Compound	Case	Functional	Remark	Result
Ga-Zn-O in the amorphous phase (Ga:Zn at. ratio 5:1)	Ga atom (bonded to 4 O; 3.81 Å from the defect) at an O vacancy holding one H (charge +1; as H on metal; the missing O was bonded to 3 Ga; nearest metals Ga at 1.6 Å, Ga at 1.9 Å, Ga at 2.3 Å, Ga at 3.2 Å and Ga at 3.6 Å)	DFT-r2SCAN	such values missed their lab check; a learned potential made the glass; includes a lasting rearrangement of the glass	⁷¹Ga QCC (C_Q) -14.2 MHz; EFG asymmetry parameter η 0.34
Ga2O3 (amorphous)	Ga atom (bonded to 4 O at 1.81 to 1.95 Å), defect-free, melt-quenched sample 5	r²SCAN with semicore states	such values missed their lab check; a learned potential made the glass	⁷¹Ga QCC (C_Q) -25.5 MHz
In-Ga-O in the amorphous phase (In:Ga at. ratio 1:5)	Ga atom (with a share of the trapped electrons; neighbours O at 1.92, 1.92 and 1.92 Å; H at 1.83 Å; nearest metal Ga at 2.45 Å; 1.28 Å from the defect) at an O vacancy holding one H (charge -1; as H on metal; the missing O was bonded to 1 In and 2 Ga; nearest metals Ga at 1.3 Å, Ga at 1.8 Å, In at 2.4 Å, Ga at 3.1 Å and Ga at 3.6 Å)	HSE06 on r²SCAN geometries	such values missed their lab check; a learned potential made the glass; the structure isn't a minimum in HSE06; it may ionize in a larger cell; metals trap two of the electrons, and in HSE06 such forms are almost never as stable as charge +1; the sign means little, as η is near 1	⁷¹Ga QCC (C_Q) -14.6 MHz; EFG asymmetry parameter η 0.91
Ga-Zn-O in the amorphous phase (Ga:Zn at. ratio 1:1)	Ga atom (bonded to 4 O; 3.04 Å from the defect) at an O vacancy with one H 2.8 Å away (charge -1; as H on metal; the missing O was bonded to 2 Ga and 1 Zn; the metals nearest to the vacant site are Ga at 1.5 Å, Zn at 1.9 Å, Ga at 2.1 Å, Zn at 3.3 Å and Ga at 3.4 Å)	DFT-r2SCAN	such values missed their lab check; a learned potential made the glass; metals trap two of the electrons	⁷¹Ga QCC (C_Q) 22.7 MHz; EFG asymmetry parameter η 0.86
amorphous Ga-Zn oxide (Ga:Zn = 2:1)	Ga atom (bonded to 4 O; 3.68 Å from the defect) at an O vacancy (charge +2; the missing O was bonded to 2 Ga and 1 Zn; nearest metals Ga at 1.9 Å, Ga at 2.1 Å, Zn at 2.5 Å, Ga at 3.4 Å and Ga at 3.5 Å)	LAK on r²SCAN geometries	such values missed their lab check; a learned potential made the glass	⁷¹Ga QCC (C_Q) 22.0 MHz
In-Ga-Zn oxide (amorphous, 2:3:1 metal atomic ratio)	Ga atom (bonded to 5 O at 1.86 to 2.12 Å), defect-free, melt-quenched sample 8	r²SCAN with semicore states	such values missed their lab check; a learned potential made the glass	⁷¹Ga QCC (C_Q) 24.0 MHz
In-Ga-O in the amorphous phase (In:Ga at. ratio 1:2)	Ga atom (bonded to 4 O; 2.85 Å from the defect) at an O vacancy holding two H (charge +2; as one H on metal and a hydroxyl; the missing O was bonded to 2 Ga; nearest metals Ga at 1.8 Å, Ga at 2.0 Å, Ga at 2.7 Å, In at 3.3 Å and In at 3.5 Å)	LAK on r²SCAN geometries	such values missed their lab check; a learned potential made the glass	⁷¹Ga QCC (C_Q) 21.3 MHz